rev-vdW-DF2 predicts that an ordered monolayer of the carboxylic acid C5H10O2 (R-COOH → RCOO* + ½ H2, R = butyl) on Cu(100) (clean surface) (5.26 × 10¹⁴ molecules/cm², 2 per cell) (remark: this kind of calculation missed its lab check; such changes were mostly too negative) has a change in work function after coating (Δφ) of -0.91 eV.
rev-vdW-DF2 predicts that an ordered monolayer of the phosphonic acid C12H27O3P (R-PO(OH)2 → RPO3H* + H*, R = dodecyl, H* on a surface anion) on bare monoclinic HfO2(001) (2.53 molecules per nm², 2 per cell) (remark: this kind of calculation missed its lab check; such changes were mostly too negative; protons moved, so the layer isn't quite the equation's product; includes a rearrangement of the surface) has a surface-dipole contribution to the work function change on coating (vacuum-level step, no band bending) of -2.03 eV.
rev-vdW-DF2 gives an ordered monolayer of the phosphonic acid C12H27O3P (R-PO(OH)2 → RPO3H* + H*, R = dodecyl, H* on a surface anion) on clean α-Al₂O₃(0001) surface (2.56 × 10¹⁴ molecules/cm², 1 per cell) (remark: this kind of calculation missed its lab check; such changes were mostly too negative; protons moved, so the layer isn't quite the equation's product; includes a rearrangement of the surface) a surface-dipole contribution to the work function change on coating (vacuum-level step, no band bending) of -0.34 eV.
r²SCAN+rVV10 on rev-vdW-DF2 geometries gives an ordered monolayer of the carboxylic acid C19H38O2 (R-COOH → RCOO* + H*, R = octadecyl, H* on a surface anion) on clean anatase TiO₂(101) surface (5.17 × 10¹⁴ molecules/cm², 2 per cell) (remark: this kind of calculation missed its lab check; such changes were mostly too negative) a surface-dipole contribution to the work function change on coating (vacuum-level step, no band bending) of -0.92 eV.